Crystal	Space group	Case	Method	Remark	Result
TaN (tantalum nitride)	Fm-3m, cubic	brittle cleavage parallel to the (110) crystallographic plane, tantalum and nitrogen in the top layer of each fracture surface, split between planes spaced 1.55 Å apart	RPBE on rescaled r²SCAN geometries	not checked against measurements; in r2SCAN the structure is unstable, or nearly so, even before it's strained	σ_max of the rigid traction–separation curve (estimated at the r²SCAN peak position) 33.1 GPa
InSb (indium antimonide)	F-43m, cubic	brittle cleavage parallel to the (111) crystallographic plane, complementary In- and Sb-terminated surfaces, initial interplanar distance 2.84 Å at the cleavage plane	r²SCAN	not checked against measurements	theoretical cohesive strength for rigid-block separation 9.71 GPa; opening δ at σ_max 0.64 Å